DFT results

Within rev-vdW-DF2, AlI2 adsorbed on Al-terminated Al3Ta(110) is found to have a shortest Al–Ta bond length between adsorbate and surface of 2.61 Å, a shortest Al(adsorbate)–Al(surface) bond length of 2.94 Å, a shortest I–Al bond length between adsorbate and surface of 3.00 Å and an adsorbate Al–I bond length of 2.63 Å.